Calculated properties

Crystal; Symmetry; Case; Functional; Remark; Result
CuAu-I ordered In0.5Ga0.5As; P-4m2, No. 115; vacancy-silicon pair (VAs–SiGa), alternating In and Ga (001) planes (real alloy largely random), charge state 0; r2SCAN; "such values missed their lab check, which had only other elements; one k-point can split like atoms by about 0.3 eV"; initial-state Ga 2p BE shift vs. pristine bulk (one atom, 6.0 Å from defect center) -0.16 eV
hafnium carbide (HfC); Fm-3m, No. 225; tungsten substitutional on hafnium (WHf), Δμi ≤ 0 and vacancy E_f ≥ 0 as the only bounds on the rich limits, no limits from other compounds; PBEsol on r2SCAN geometries; not checked against measurements; "solution energy of W under Hf-rich conditions, relative to bulk W 0.95 eV; solution energy of W under C-rich conditions, relative to bulk W -0.27 eV"
ZB indium phosphide; -; vacancy-phosphorus pair (VIn–PIn), charge -1, atom: P with 4 P at 2.18 to 2.26 Å, part of the defect; r2SCAN ΔSCF; "such values missed their lab check, which had only other elements; one k-point can split like atoms by about 0.3 eV"; "P 2p BE shift vs. pristine crystal 2.91 eV; initial-state P 2p binding-energy shift with respect to the pristine crystal 2.72 eV; ΔEB(P 2p) due to final-state effects (vs. the pristine host) 0.19 eV"
amorphous In-Zn-O with In:Zn = 5:1; -; O atom (bonded to 2 In and 2 Zn at 2.00 to 2.50 Å), quenched sample no. 7, free of defects; LAK on r2SCAN geometries; "such values missed their lab check; a learned potential made the glass"; ¹⁷O quadrupolar coupling constant C_Q 2.52 MHz
reaction Rh(Cp)* → Rh* + (Cp)* on Rh(100); -; -; RPBE//rev-vdW-DF2; this method puts whole depositions too far uphill; ΔE of reaction with adsorbates at infinite separation 0.15 eV
pristine α-Al2O3(0001); -; "band of the Si-O stretch of O bonded to three Al and Si (mixed with the symmetric Al-O stretch of O bonded to three Al and Si; one mode per cell) at the reacting site after the step SiMe3(NMe2) → SiMe3* + NMe2*, in-plane cell area of 1.4 nm²"; r2SCAN+rVV10; "not checked against measurements; other bonds also changed, which the equation doesn't show; the product may have lower forms; less sure, as it couples to atoms that were held"; IR intensity per cell with the field normal to the surface 150 km/mol
monoclinic HfO2; P21/c; N on O's site next to Y on Hf's site, in its lowest form at each charge; r2SCAN; not checked against measurements; "relaxation volume for q = +4, EF at the VBM 17.1 Å^3; relaxation volume in charge state +4 with the Fermi level at the conduction band minimum 20.6 Å^3; formation energy shift per percent of tensile biaxial (001) strain, q = +4, at EF = EV -203 meV/%; dE_f/dε (uniaxial stress ∥ [100], tensile ε > 0, q = +4, EF = E_VBM) -43 meV/%"
BiSbTe3; P2/m, No. 10; scandium substitutional on antimony (ScSb), alloy with ordered site occupancies; r2SCAN+rVV10; -; "minimum Sc–Te interatomic distance in charge state 0 2.97 Å; off-center displacement of Sc (charge state 0) 0.17 Å"
Sn on Si's site near the interface of Si4O5N2 on Si(001); -; 1.2 Å into the amorphous Si4O5N2 from interface 2, at a site bonded to 1 N + 3 O, Fermi level at the VBM of Si, against grey Sn and Si; r2SCAN; "one site in one model; not checked against measurements"; formation energy for a defect charge of -1 5.97 eV
amorphous InGaZnO4 with 6.9 OH/nm²; -; "band of the Ga-O stretch of O bonded to Ga and Si (mixed with the Si-O stretch of O bonded to Ga and Si; symmetric Si-C stretch of CH3 bonded to Si; one mode per cell) at the reacting site after the step O-H* + SiMe3(NMe2) → O-SiMe3* + HNMe2, in-plane cell area of 1.2 nm²"; r2SCAN+rVV10; "such values missed their lab check in r2SCAN+rVV10; one small patch, and a learned potential made the glass; the product may have lower forms"; "harmonic frequency ω 509 cm^-1; harmonic frequency of the deuterated isotopologue (D replacing H) 478 cm^-1"
a single Os adatom on Ni(111); -; -; transition-state theory on r2SCAN+rVV10 with RPBE's prefactor; "this method missed its lab check on barriers; only a scale, as the barrier is under 3 kT"; "jump rate per path along the easiest diffusion direction at 100 °C 1.1e+11 s⁻¹; jump rate per path along the easiest diffusion direction at 250 °C 2.5e+11 s⁻¹; jump rate per path along the easiest diffusion direction at 400 °C 3.9e+11 s⁻¹"
Si dangling bond back-bonded to two O and one Ge near the SiO2/Ge(001) interface; -; d = 1.1 Å into a-SiO2 from interface 2, EF − EV(Ge) = 0, H2-molecule chemical potential; HISS; "one site in one model; not checked against measurements"; "defect formation energy with the hydrogen-passivated site as the starting structure, charge +1 0.26 eV; defect formation energy with the hydrogen-passivated site as the starting structure, charge -1 2.92 eV"
amorphous In-Ga-Zn-O (In:Ga:Zn = 1:2:1); -; "O atom (bonded to 3 In and 1 Zn; 2.90 Å from the defect) at an O vacancy with one H 3.9 Å away (charge -1; as H on metal; the missing O was bonded to 2 Ga and 1 Zn; the metals nearest to the vacant site are Ga at 1.3 Å, Ga at 2.1 Å, In at 2.1 Å, Ga at 3.3 Å and Ga at 3.4 Å)"; HSE06 on r2SCAN geometries; "such values missed their lab check; a learned potential made the glass; metals trap two of the electrons, and in HSE06 such forms are almost never as stable as charge +1"; ¹⁷O quadrupolar coupling constant C_Q 2.53 MHz
amorphous Ga-Zn-O with Ga:Zn = 5:1; -; "Ga atom (bonded to 4 O; 3.59 Å from the defect) at an O vacancy with one H 2.2 Å away (charge -1; as H on metal; the missing O was bonded to 2 Ga and 1 Zn; the metals nearest to the vacant site are Ga at 1.4 Å, Ga at 1.6 Å, Zn at 2.4 Å, Ga at 2.7 Å and Zn at 3.1 Å)"; r2SCAN; "such values missed their lab check; a learned potential made the glass; metals trap two of the electrons"; "NQCC C_Q for Ga-71 -7.0 MHz; η (EFG) 0.31"
aqueous wet-etch step in which two HF together break the Hf-O bond of the HfO2 model Hf(OH)3-OHf(OH)3; -; 3 additional explicit water molecules, 1 M preassociated etchant, incoming ligand binds to the metal first; ωB97M-V/SMD//B3LYP-D4; "this method missed its lab check; includes the metal's uptake of water; the metal may hold too few waters; forms with a further bridge, which can be much lower, were left out"; G(TS2) − ΣG(isolated reactants) for the Hf–F bond-forming step at 25 °C -136.5 kJ/mol
copper (Cu); Fm-3m, No. 225; cobalt atoms randomly occupying copper lattice sites, defect-to-lattice-site ratio 12.0:100, initial spin moments aligned parallel, no thermal displacements, directional average, majority and minority spin channels as parallel resistors; r2SCAN + Kubo-Greenwood on PBEsol geometries; "over 15% unsure, as the sampled cells differ; spin mixing could raise it severalfold; functionals differ widely on it; from only two cells; this functional tends to overestimate metals' moments"; "residual (zero-temperature) resistivity 1.7 μΩ-cm; residual resistivity per unit defect concentration 0.14 μΩ cm per % of sites"
In substituting for Hf near the a-HfO2/a-InGaZn4O7 interface; -; 2.6 Å from interface 1 in a-HfO2, coordinated by 7 O; HSE06; "one site in one model; a metastable level; involves a charge at which the stack's own anions bond to each other; this method missed its lab check"; "+1/0 trap level above the valence band edge of amorphous InGaZn4O7 1.70 eV; thermodynamic transition level (+1/0), energy below the conduction band minimum of amorphous InGaZn4O7 0.78 eV; +1/0 trap level above the valence band edge of amorphous HfO2 1.47 eV; thermodynamic transition level (+1/0), energy below the conduction band minimum of amorphous HfO2 4.08 eV"
m-HfO2 (111) slab in vacuum (P21/c, 6 cation layers); -; Y-doped in the first subsurface cation layer, 2 Y on Hf sites and 1 oxygen vacancy per 49 Å², unpassivated; LDA on r2SCAN+rVV10 geometries; the same calculation in r2SCAN+rVV10 missed its lab check; energy change on moving Y from the middle of the film to this layer (negative if favorable) -0.566 eV per Y
diffusion of the pair of substitutional S and a vacancy on Ni sites along the Σ5 (210)[001] symmetric tilt grain boundary in CsCl-type NiAl; -; -; RPBE; "not checked against measurements; a path might leave an antisite behind; may depend on the cell's width; a lower path may exist"; "barrier height for diffusive migration along [001] 1.28 eV; lowest-direction migration energy relative to bulk -1.20 eV; migration barrier in the easiest direction minus the bulk's, plus the segregation energy -2.69 eV"
interstitial hydrogen near the interface between GeO2 and Ge(111); -; 6.2 Å on the Ge side of interface 1, coordinated by 2 Ge at charge +1 and by 1 Ge at charge -1; HSE06; "one site in one model; this method missed its lab check"; "Et − Ev (+1/-1), Ge 0.32 eV; energy from the +1/-1 defect level up to the conduction band minimum of germanium 0.35 eV; +1/-1 trap level above the valence band edge of amorphous GeO2 3.57 eV; thermodynamic transition level (+1/-1), energy below the conduction band minimum of amorphous GeO2 1.62 eV"
saddle point for the gas-phase AlH(CH3)Cl + SiH4 → AlH2Cl + SiH3CH3 ligand-exchange reaction; -; singlet-state reaction; ωB97X-D3(BJ); -; "d(Al–C) of the breaking bond 2.06 Å; MBO(Al–C) for the breaking bond 0.66; d(Si–H) of the breaking bond 1.70 Å; MBO(Si–H) for the breaking bond 0.44; incipient Al–H bond distance 1.65 Å; Mayer bond order of the forming Al-H bond 0.47"
interstitial O near SiO2-covered polar faces of Al0.25Ga0.75N; -; 0.3 Å into the amorphous SiO2 from interface 2, the N face, (000-1), of Al0.25Ga0.75N against SiO2, bonded to 1 Ga + 1 O + 1 Si at charge +2, bonded to 1 Ga + 1 Si at charge -2; HSE06; "one site in one model; its depth differs with its charge; this method missed its lab check"; Fermi-contact term A_iso for O-17, atom of highest spin density, q = -1 -35.6 MHz
amorphous Ga-Zn-O with Ga:Zn = 2:1; -; "Zn atom (bonded to 4 O; 3.41 Å from the defect) at an O vacancy (charge +2; the missing O was bonded to 2 Ga and 1 Zn; nearest metals Ga at 2.3 Å, Ga at 2.5 Å, Ga at 2.6 Å, Zn at 3.1 Å and Ga at 3.4 Å)"; HSE06 on r2SCAN geometries; "such values missed their lab check; a learned potential made the glass"; QCC C_Q for Zn-67 10.5 MHz
H at an interstitial site in amorphous In-W-Zn oxide (In:W:Zn = 3:1:2 at. ratio); -; mean across sites; HSE06 (relaxed in HSE06); "a learned potential made the glass; probably too shallow; leaves out levels buried in the valence band, so may be too shallow"; filled Kohn-Sham defect level of H relative to the conduction band minimum (CBM) in the -1 charge state -2.70 eV
zircon (ZrSiO4); -; ruthenium substitutional on zirconium (RuZr), using elemental reference phases for the atomic chemical potentials; rev-vdW-DF2 with HSE06 band edges; not checked against measurements; "formation energy for EF in the middle of the band gap 11.05 eV; lowest-formation-energy charge state at midgap 0.00 e"
nickel solute at the Σ5 (210)[001] coincidence-site-lattice symmetric tilt boundary in bcc molybdenum; -; A = 0.89 nm² per solute; r2SCAN; only its sign was checked against measurements; "effect of solute on work of separation, per solute atom, Rice-Wang (positive = cohesion-enhancing, negative = embrittling), ground-state solute site on either fracture surface -0.10 eV; ΔW_sep per unit area with the solute on its preferred fracture surface, at the most stable site -0.02 J m-2"
zinc-blende gallium arsenide; -; selenium-nitrogen pair (SeAs–NAs), charge 0, spin 1/2, about Cs symmetry, nucleus: As with 4 Ga at 2.44 to 2.50 Å, 2.5 Å from the atom with the most spin, mean of 2 alike; r2SCAN on HSE06 geometries; "this charge is never the stable one; the cell is far too small for this state; rough, as it's sensitive to the k-mesh; the isotropic part lacks core polarization; in a test radical the isotropic part was over 25% off the all-electron value"; "A_iso(⁷⁵As) 161 MHz; axial component T of the As-75 hyperfine tensor (A∥ = a_iso + 2T) 6.77 MHz"
pentatitanium trisilicide (Ti5Si3); P63/mcm, No. 193; argon hopping between interstitial positions, fast axis [001], p(Ar) = 1 bar, dilute-limit approximation, compound formation neglected; r2SCAN+rVV10 + harmonic transition-state theory on rescaled r2SCAN geometries and vibrations; "not checked against measurements; one saddle of the network is mostly a move of host atoms, with an assumed prefactor"; "base-10 logarithm of the permeability in atoms per meter per second at 100 °C -79.5; base-10 logarithm of the permeability in atoms per meter per second at 400 °C -37.6; base-10 logarithm of the permeability in atoms per meter per second at 800 °C -18.2"
amorphous In-Ga-O with In:Ga = 2:1; -; "Ga atom (neighbours O at 1.83, 1.86, 1.88, 1.98 and 2.28 Å; nearest metal Ga at 2.88 Å; 2.76 Å from the defect) at interstitial H (charge +1; as a hydroxyl; nearest metals Ga at 2.4 Å, In at 2.6 Å, Ga at 2.7 Å, In at 2.7 Å and Ga at 2.8 Å)"; LAK ΔSCF on r2SCAN geometries; "not checked against measurements; a learned potential made the glass; without the cell's charged background, about 0.2 eV higher per unit of positive charge"; Ga 2p binding energy relative to the average for gallium in the defect-free film 0.35 eV
amorphous In-Ga-Zn-O (In:Ga:Zn = 2:1:3); -; "Zn atom (bonded to 4 O; 2.50 Å from the defect) at interstitial H (charge +1; as a hydroxyl; nearest metals Zn at 2.5 Å, Zn at 2.5 Å, Zn at 2.6 Å, In at 2.7 Å and In at 3.2 Å)"; r2SCAN; "not checked against measurements; a learned potential made the glass; includes a lasting rearrangement of the glass; without the cell's charged background, about 0.2 eV higher per unit of positive charge; with the core hole its sign may differ"; "Zn 1s binding energy shift in the initial-state approximation, relative to the Zn mean in the pristine film 0.28 eV; initial-state contribution to the Zn 1s binding energy shift, referenced to the same atom with no defect present 0.09 eV"
α-cristobalite SiO2(101) surface with 4.9 single silanol groups/nm²; -; "reaction O-GaEt2* + H2 → O-GaHEt* + C2H6 (co-reactant's ligand exchange; following O-H* + GaEt3 → O-GaEt2* + C2H6; the grafted Ga is bonded to one O and one OH of the surface), in-plane supercell area of 1.63 nm²"; HSE06-D3(BJ)//r2SCAN+rVV10 with a ωB97M-V cluster correction; r2SCAN+rVV10 missed its lab check on barriers; "E(TS) − E(adsorbed reactants) 2.02 eV; relative energy of the TS (separated reactants = 0) 1.93 eV; activation barrier for the reverse reaction, starting from the adsorbed products 2.62 eV; overall barrier Eb (biggest climb from any state to a downstream state, up to and including desorption) 2.02 eV"
gas-phase reaction Ir(acac) + CH4 → IrH(acac)(CH3); -; acac: acetylacetonate; r2SCAN-D4//ωB97X-D3(BJ); the same calculation in ωB97M-V missed its lab check on transition metals' reaction enthalpies; molar reaction enthalpy ΔrH at T = 298 K -152.4 kJ/mol